Simulation summary

Crystal, Space group, System, Functional, Mean a-axis lattice parameter in terms of the host cell [Å], Atomic magnetic moment of chromium [Bohr magnetons]
Cu, Fm-3m, "ordered alloy formed by replacing 1 out of every 16 Cu atoms with Cr, charge-neutral Cu15Cr supercell (Im-3m)", r2SCAN, 3.599, 3.22